Within RPBE, Fe on Si's site in TiSi2 in Fddd (with a the shortest axis and c the longest) (remark: not checked against measurements) is found to have an E_f − E_f,min for Fe sites, Ti-rich limit bounded by zero native defect formation energy of 0.00 eV, an E_f − E_f,min for Fe sites, Si-rich limit bounded by zero native defect formation energy of 4.09 eV and a formation energy relative to the most stable Fe site, at the midpoint of the chemical potential range of 1.57 eV.
A Fe-on-Al substitution (FeAl) in Al₃Sc in Pm3̄m, cubic was studied in RPBE (remark: not checked against measurements), where its E_f − E_f,min for Fe sites, Al-rich limit bounded by zero native defect formation energy equals 0.47 eV, its E_f − E_f,min for Fe sites, Sc-rich limit bounded by zero native defect formation energy equals 0.00 eV and its formation energy relative to the most stable Fe site, at the midpoint of the chemical potential range equals 0.00 eV.
Fe on Ni's site in NiAl in Pm-3m was studied in DFT (PBEsol) (remark: not checked against measurements; it's magnetic in only some functionals), where its E_f − E_f,min for Fe sites, Ni-rich limit bounded by zero native defect formation energy equals 0.21 eV, its E_f − E_f,min for Fe sites, Al-rich limit bounded by zero native defect formation energy equals 0.00 eV and its formation energy relative to the most stable Fe site, at the midpoint of the chemical potential range equals 0.00 eV.
A Fe-on-Mo substitution (FeMo) in MoSi₂ in I4/mmm, tetragonal was studied in DFT (r2SCAN) (remark: not checked against measurements), where its E_f − E_f,min for Fe sites, Mo-rich limit bounded by zero native defect formation energy equals 3.47 eV, its E_f − E_f,min for Fe sites, Si-rich limit bounded by zero native defect formation energy equals 0.00 eV and its formation energy relative to the most stable Fe site, at the midpoint of the chemical potential range equals 0.00 eV.
A Fe-on-Al substitution (FeAl) in CuAl₂ in I4/mcm, tetragonal was studied in DFT (PBEsol) (remark: not checked against measurements), where its E_f − E_f,min for Fe sites, Cu-rich limit bounded by zero native defect formation energy equals 0.64 eV, its E_f − E_f,min for Fe sites, Al-rich limit bounded by zero native defect formation energy equals 1.97 eV and its formation energy relative to the most stable Fe site, at the midpoint of the chemical potential range equals 1.31 eV.
Within DFT (PBEsol), a Fe-on-Ru substitution (FeRu) in RuAl in Pm3̄m, cubic (remark: not checked against measurements) is found to have an E_f − E_f,min for Fe sites, Ru-rich limit bounded by zero native defect formation energy of 1.43 eV, an E_f − E_f,min for Fe sites, Al-rich limit bounded by zero native defect formation energy of 0.00 eV and a formation energy relative to the most stable Fe site, at the midpoint of the chemical potential range of 0.30 eV.